DFT results

Task: estimate the rev-vdW-DF2 result for adsorbed AlCl3 on bare Cu(100) (not dissociated, surface concentration 0.99E14 cm-2).
Answer: shortest bond from adsorbate Cl to surface Cu 2.43 Å